Computed values

Mo3Ni [Pm-3m, No. 221], (111) surface plane, t_film = 6.6 Å
functional: SevenNet-0 (machine-learned potential)
surface energy per unit area: 2.42 J/m²